{"compound": "SnCd₂Se₃S", "space_group": "#8", "method": "PET-MAD-S 1.6 (machine-learned potential)", "remark": "without LO-TO splitting", "highest zone-center phonon [cm-1]": 324}